Computed values

The (11-20) surface of PtNiSi [P3m1] (5.8 Å film) was studied in DFT-PBE, where its DOS near EF (about ±0.2 eV) equals 0.658 states/eV per atom.

The (010) surface of MoFeP [Pnma] (3.6 Å film) was studied in optB88-vdW (remark: doubtful), where its DOS near EF (about ±0.2 eV) equals 1.033 states/eV per atom.

a (11-20)-oriented hexagonal PtAg surface [P-6m2] (slab thickness = 5.6 Å) was studied in DFT-PBE, where its DOS near EF (about ±0.2 eV) equals 0.571 states/eV per atom.

Within DFT (LDA), a (1 0 0)-oriented monoclinic AlCu surface [C2/m] (slab thickness = 4.3 Å) is found to have a DOS near EF (about ±0.2 eV) of 0.251 states/eV per atom.